Computed values

W2Ru3PtNi2 (space group Fmmm) | PET-OMat-S (machine-learned potential) | volume 13.8 Å³/atom